alpha-quartz SiO₂, Cr substituting for Si (CrSi), charge -2, spin 2, about C2 symmetry, nucleus: O with 1 Si at 1.55 Å and 1 Cr at 1.97 Å, 1.97 Å from the atom with the most spin, mean of 2 alike / DD-PBE0 on HSE06 geometries / a_iso(¹⁷O): -0.94 MHz / oxygen-17 anisotropic hyperfine constant b, defined by A∥ = a + 2b: -0.82 MHz / quadrupolar coupling constant χ of oxygen-17: -2.43 MHz / spin-up minus spin-down electron count in the atom's Voronoi cell: 0.059 electrons